* clean Si(001)-(2×1), reaction SnH4(g) → SnH3* + H* (dissociative adsorption; SnH3 goes to the Ge atom and H to the Si atom) at the two atoms of one dimer (bare Si and bare Ge), 2.36 nm² supercell: r²SCAN+rVV10 length of the new Sn-Ge bond in the product 2.61 Å, length of the new H-Si bond in the product 1.49 Å